Calculated properties

benzaldehyde adsorbed on TiN(111), with a full layer of O in the places of the next N, and H on one O in three (coverage 1.08 per nm², intact) was studied in rev-vdW-DF2 (remark: an idealized termination; a bond of the surface opens), where its length of the shortest adsorbate-to-surface O-Ti bond equals 1.88 Å.